First-principles data

Compound, Symmetry, System, measured, Functional, Remark, Result
Au-Cu-Sn compound AuCuSn2, "P-3m1, trigonal", "(11-20)-oriented surface, 4.2 Å film", -, DFT (PBEsol), -, vacuum work function 4.53 eV
SrEuSi3Ge, Imm2, -, -, PET-OMat-S (machine-learned potential), -, Voigt–Reuss–Hill shear modulus 31.62 GPa; VRH Young's modulus 79.18 GPa; highest phonon frequency at q = 0 for the cell used in the calculation 404.0 cm⁻¹; energy relative to the composition-weighted average of SrEuGe4 and SrEuSi4 in their I-4m2 forms 13.37 meV/atom; Hill-averaged Poisson ratio 0.252; longitudinal wave velocity of the polycrystalline aggregate 4.441 km/s
In2Sb2Se3Te3, "Cm, monoclinic", -, -, DFT (LDA), doubtful, "near-Fermi-level density of states (DOS, window half-width ≈ 0.2 eV) 0.096 states/eV per atom"
Mo2Se3Te, "Pmc21, orthorhombic", "sheet, 1 layer", -, DFT (PBE), doubtful: it includes the strain energy of another functional's geometry, cleavage energy Ecl -0.10 J/m^2
Ti2MoSi6, C222, "W substituting for Mo, 1 in 4", -, DFT (r2SCAN), -, "near-Fermi-level density of states (DOS, window half-width ≈ 0.4 eV) 0.287 states/eV per atom"
tetragonal GeO2, -, "(001)-oriented surface, 5.8 Å film", -, PBE+rVV10L, -, E_vac − E_CBM 5.91 eV
portlandite (CaH2O2), -, "sheet, 3 layers", -, r2SCAN+D3(BJ), -, E_vac − E_CBM 0.62 eV
Ga4AsP3, P-43m, -, -, PET-MAD-S 1.6 (machine-learned potential), -, "Voigt–Reuss–Hill shear modulus 46.82 GPa; VRH Young's modulus 115.8 GPa; energy relative to the composition-weighted average of GaP and GaAs in their F-43m forms 7.842 meV/atom; Hill-averaged Poisson ratio 0.237; theoretical Vickers hardness (Hv, empirical model) 7.070 GPa; longitudinal wave velocity of the polycrystalline aggregate 5.525 km/s"
chalcopyrite CuGaSe2, I-42d, "(110) surface, 13.8 Å film", -, DFT (PBEsol), -, surface energy 0.43 J/m^2
WMoO6 (tungsten molybdenum oxide), "Pmn21, orthorhombic", "sheet, 2 layers", -, DFT (LDA), -, E_vac − E_VBM 8.10 eV
Co2NiSi6 (cobalt nickel silicide), "P-3m1, trigonal", -, -, DFT (PBEsol), -, cell parameter a 3.773 Å; c-axis length 9.191 Å; ρ 5.056 g/cm3; mean nearest-neighbor separation 2.283 Å; shortest interatomic distance 2.263 Å
In2BrI, "Amm2, orthorhombic", "(010)-oriented surface, 4.6 Å film", -, DFT (PBEsol), -, surface energy 0.13 J/m^2
Ga2NAs, P3m1, "(11-20) surface, 5.4 Å film", -, DFT (PBEsol), -, surface energy 0.42 J/m^2
Pt2TeS3, "P-3m1, trigonal", -, -, rVV10, -, volume per atom 21.6 Å³ per atom
rutile TiO2, "P42/mnm, tetragonal", "(110)-oriented surface, 12.9 Å film", "TiO2 (rutile, P42/mnm): electron affinity 3.9 eV (approximate)", DFT (PBEsol), -, E_vac − E_CBM 5.20 eV
Mo2SSe2Te, "P3m1, trigonal", "point defect Cl_{Te}, under +1.6% of biaxial strain in the (0001) plane, 1 in 4", -, DFT (LDA), -, calculated E_LUMO − E_HOMO 0.000 eV
Ag3Cr3Se2STe3, "Cm, monoclinic", -, -, DFT (LDA), -, Se–neighbour distance averaged over the 6 closest atoms 2.676 Å; S–neighbour distance averaged over the 6 closest atoms 2.450 Å
Hf-Zr-Ga compound HfZr3Ga2, "Fmm2, orthorhombic", -, -, DFT (r2SCAN), -, ρ 8.137 g/cm3; mean nearest-neighbor separation 2.810 Å; cell parameter a 5.395 Å; unit-cell edge length b 9.402 Å; c-axis length 9.521 Å; Zr–neighbour distance averaged over the 5 closest atoms 2.880 Å
Ca4CdO5 (calcium cadmium oxide), "Immm, orthorhombic", -, -, DFT (PBEsol), -, electron band mass 0.44 m_0
hexagonal close-packed Pd, -, "(10-10)-oriented surface, 9.4 Å film", "Pd (fcc, Fm-3m): mean surface energy 2.1 J/m²", MEAM (force field), -, surface energy 1.40 J/m^2
In5P3As2, "Cm, monoclinic", -, -, PET-MAD-S 1.6 (machine-learned potential), -, "Voigt–Reuss–Hill shear modulus 27.51 GPa; VRH Young's modulus 71.73 GPa; Hill-averaged Poisson ratio 0.304; theoretical Vickers hardness (Hv, empirical model) 4.154 GPa; longitudinal wave velocity of the polycrystalline aggregate 4.389 km/s; transverse acoustic velocity vT in polycrystalline form 2.330 km/s"
Sc5InN6, Cmmm, -, -, DFT (PBE), -, cell parameter a 4.552 Å; unit-cell edge length b 13.67 Å; c-axis length 4.551 Å
MgCdTe2, R3m, "(11-20) surface, 7.0 Å film", -, DFT (PBEsol), -, calculated min. direct gap 2.000 eV
WAl2, Cmmm, "(100) surface, 3.7 Å film", -, optB88-vdW, doubtful: it includes the strain energy of another functional's geometry, surface energy 1.81 J/m^2